Simulation summary

InSiTe3 in R-3 by vdW-DF3-opt1 (remark: doubtful) => mean electron mass 0.37 m_e
Au2Cl4Zn in I-4 by DFT (r2SCAN) (remark: doubtful) => mean electronic relative permittivity 4.090, long-wavelength refractive index (mean over directions) 2.022
Zr8ZnCdGa2 in P422 by PET-OMAD-S (machine-learned potential) => volume 20 Å³/atom
Sr2SbH in P4/nmm, on the lattice of Ca2SbH by DFT (PBEsol) => mean distance to the nearest neighbour 2.533 Å, mean distance from the Sr site to its first shell of neighbours 2.372 Å
Ge2PbSi2Sn in P-1 by DFT (PBEsol) => energy of formation 0.2 eV/atom
Al4O8Sn in C2/m by DFT (LDA) (remark: doubtful: it includes the strain energy of another functional's geometry) => energy of formation -3.1 eV/atom
ordered Ga0.6Al0.4N in I-4m2 by DFT (LDA) => energy of formation -1.2 eV/atom
AgAu4In in C2/m by SOGGA => calculated band gap 0.0 eV
AsBaCu in P-6m2, in the BaCuP lattice by AM05 => lowest optical phonon at the zone centre (negative if imaginary) 114.3 cm⁻¹
BrCl5Cs2Ge in I4mm by DFT (r2SCAN) => lattice constant a 7.433 Å, lattice constant c 10.28 Å, density 3.483 g/cm³, mean distance to the nearest neighbour 2.640 Å
Ag2AuSn in P4/mmm by DFT (r2SCAN) => phonon-limited resistivity at 300 K 10 μΩ cm
BrCsF6 in R-3m, under biaxial strain of +0.75% in the (11-20) plane by hybrid DFT (HSE06) => calculated band gap 5.3 eV